{"formula": "orthorhombic Cu2GeSe3", "sg": "Imm2", "case": "Ti substituting for Cu, 1 in 10", "xc": "BEEF-vdW", "density of states within about 0.4 eV of the Fermi level [states/eV per atom]": 0.252, "spin polarisation near the Fermi level [%]": 23.02, "net spin moment of the cell [μB]": 1.477, "largest spin moment on one atom [μB]": 1.041}
{"formula": "Ca3Cu8Ga3", "sg": "P-1", "case": "neutral Cu-on-Ca antisite (15-fold site), 28-atom cell", "xc": "DFT (PBEsol)", "density of states within about 0.4 eV of the Fermi level [states/eV per atom]": 0.392}
{"formula": "tetragonal CuHf4Zn3", "sg": "P4/mmm", "case": "neutral antisite Hf on the Zn sublattice (site 2 of 2), 32-atom cell", "xc": "DFT (PBEsol)", "density of states within about 0.4 eV of the Fermi level [states/eV per atom]": 0.828}
{"formula": "Ba3Sr5Ca2Zn2", "sg": "Imm2", "xc": "HISS", "density of states within about 0.4 eV of the Fermi level [states/eV per atom]": 0.954, "energy of mixing from Ba4CaZn and Sr4CaZn in the P4/mmm structure [meV/atom]": -5.664}
{"formula": "Y3RuGa3Ge2", "sg": "P31m", "case": "neutral Ga-on-Ge antisite, 27-atom cell", "xc": "DFT (PBEsol)", "density of states within about 0.4 eV of the Fermi level [states/eV per atom]": 0.400}
{"formula": "HfZr3V3N7", "sg": "R3m", "xc": "r2SCAN+rVV10+SOC", "density of states within about 0.4 eV of the Fermi level [states/eV per atom]": 0.530}
{"formula": "Ba3Ni2RuIr3As6", "sg": "F222", "xc": "DFT (r2SCAN)", "density of states within about 0.4 eV of the Fermi level [states/eV per atom]": 0.651, "energy of mixing from BaRuIrAs2 and BaNiIrAs2 in the I-4m2 structure [meV/atom]": 0.314}
{"formula": "tetragonal Al3CoNiPt", "sg": "P4/mmm", "xc": "r2SCAN+rVV10", "density of states within about 0.4 eV of the Fermi level [states/eV per atom]": 0.413}
{"formula": "tetragonal IrNi5Pt4", "sg": "P4/mmm", "xc": "TASK", "density of states within about 0.4 eV of the Fermi level [states/eV per atom]": 1.093, "spin polarisation near the Fermi level [%]": -53.25, "largest spin moment on one atom [μB]": 0.971}
{"formula": "FeSn2", "sg": "I4/mcm", "case": "Rh substituting for Fe, 1 in 8", "xc": "DFT (PBEsol)", "remark": "not the ground state", "density of states within about 0.4 eV of the Fermi level [states/eV per atom]": 0.632, "spin polarisation near the Fermi level [%]": -32.18, "net spin moment of the cell [μB]": 9.142, "largest spin moment on one atom [μB]": 1.747}
{"formula": "hexagonal Pb3SZr5", "sg": "P6_3/mcm", "case": "Se on the S site, 1 in 4", "xc": "DFT (r2SCAN)", "density of states within about 0.4 eV of the Fermi level [states/eV per atom]": 0.501}
{"formula": "TiAu9", "sg": "C2/m", "case": "Cd substituting for Au (site 2 of 5), 1 in 27", "xc": "DFT (PBEsol)", "density of states within about 0.4 eV of the Fermi level [states/eV per atom]": 0.436}